{"compound": "MgV2O6", "space_group": "C2/c", "method": "GW (G0W0 from r2SCAN)", "renormalisation factor Z at the valence-band maximum": 0.73, "Z_CBM": 0.74}